| formula | space group | case | method | remark | result |
|---|---|---|---|---|---|
| alpha-quartz SiO2 | P3221 | Ga on Si's site next to interstitial Na, charge 0, atom: Na with 6 O at 2.16 to 2.69 Å, part of the defect | r²SCAN ΔSCF | such values missed their lab check, which had only other elements | core-level Na 1s binding-energy shift (relative to interstitial Na at charge +1) -1.27 eV; initial-state part of the Na 1s shift (relative to interstitial Na at charge +1) -1.21 eV; final-state (screening) part of the Na 1s shift (relative to interstitial Na at charge +1) -0.06 eV |
| α-SnO | P4/nmm | F on O's site next to Na on Sn's site, charge 0, atom: Na with 1 F at 2.22 Å and 3 O at 2.27 to 2.35 Å, part of the defect | PBEsol ΔSCF on r²SCAN geometries | such values missed their lab check, which had only other elements | core-level Na 1s binding-energy shift (relative to Na on Sn's site at charge -1) 0.36 eV |
| periclase (magnesium oxide) | - | B_Mg-Na_Mg complex, charge 0, atom: Na with 6 O at 2.15 to 2.24 Å and 1 B at 2.44 Å, part of the defect | r²SCAN ΔSCF | such values missed their lab check, which had only other elements | core-level Na 1s binding-energy shift (relative to Na on Mg's site at charge -1) 0.88 eV; initial-state part of the Na 1s shift (relative to Na on Mg's site at charge -1) 0.88 eV; final-state (screening) part of the Na 1s shift (relative to Na on Mg's site at charge -1) 0.00 eV |
| cuprite (copper(I) oxide) | - | Cl_O-Na_Cu complex, charge +1, atom: Na with 3 O at 2.14 to 2.32 Å, 1 Cl at 2.51 Å and 2 Cu at 2.61 to 2.67 Å, part of the defect | PBEsol ΔSCF on r²SCAN geometries | such values missed their lab check, which had only other elements | core-level Na 1s binding-energy shift (relative to Na on Cu's site at charge 0) 0.65 eV |